{"compound": "In4Te", "space_group": "I4/m", "system": "(210) surface", "method": "r2SCAN+rVV10", "specific surface energy [J/m²]": 0.4}